{"compound": "monoclinic hafnium(IV) oxide", "space_group": "P2_1/c", "system": "fluorine atom occupying an oxygen lattice site neighboring a tin atom occupying a hafnium lattice site (FO–SnHf), charge +1, on the O site with 3 Hf at 2.04 to 2.14 Å, atom: Sn with 6 O at 2.03 to 2.26 Å and 1 F at 2.35 Å, part of the defect", "method": "PBEsol ΔSCF on r²SCAN geometries", "remark": "such values missed their lab check, which had only other elements", "Sn 3d binding energy minus that of tin substituting for hafnium in charge state 0 [eV]": 0.47}